Computed values

r2SCAN+rVV10 run on hexagonal Na-Li-Bi compound NaLiBi [P-62m], (20-21) surface plane finished: surface energy = 0.5 J/m2
DFT (r2SCAN) run on tetragonal niobium nitride Nb4N5 [I4/m] finished: net magnetic moment = 0.0 μB/atom
DFT (r2SCAN) run on hexagonal Y-Sc-Al compound YScAl [P63/mmc], (10-12) surface plane finished: surface energy = 1.2 J/m2
DFT (r2SCAN) run on orthorhombic Mn-Al compound Mn5Al [Cmmm], (010) surface plane (remark: on the Mn side of (010), next to Mn) finished: barrier to splitting adsorbed N2 in r2SCAN = 1.30 eV, energy of N2's fragments side by side in r2SCAN = -3.45 eV, transition-state energy for splitting N2 in r2SCAN = -0.172 eV
r2SCANh run on Cu16HgZn7Si8S32 [Cm] finished: calculated band gap with spin-orbit coupling = 2.29 eV, density = 4.19 g/cm³, energy above competing phases = 4 meV/atom
DFT (r2SCAN) run on tetragonal iron silicide Fe11Si5 [I4/mmm] finished: formation energy = -0.2 eV/atom
r2SCAN+rVV10 run on Hf3Ge [P42/n], (111) surface finished: surface energy = 2.3 J/m2
Boltzmann transport with scattering in proportion to the density of states (r2SCAN's bands fitted to HSE06's, without spin-orbit coupling) run on chalcopyrite CdSiAs2, temperature: 300, bands: hse06, doping: 18 finished: Seebeck coefficient with 10¹⁸ electrons per cm³ at 300 K, with scattering in proportion to the density of states = -138 μV/K, Seebeck coefficient with 10¹⁸ holes per cm³ at 300 K, with scattering in proportion to the density of states = 257 μV/K
r2SCANh run on monoclinic Be8Ge8SbAs3P12 [C2] finished: calculated band gap = 1.4 eV
DD-RSH-CAM with spin-orbit coupling run on monoclinic zinc tantalum oxide Zn3Ta2O8 [C2/c] finished: calculated excess of the least direct gap over the band gap by DD-RSH-CAM = 0.00 eV
DFT-PBEsol run on tetragonal Sb2O9S2 [P41212] finished: net magnetic moment = 0.0 μB/atom
DFT (r2SCAN) run on tetragonal In5CuSe4S4 [P-42m] finished: density = 4.86 g/cm³, energy above competing phases = 24 meV/atom, cohesive energy = 3.37 eV/atom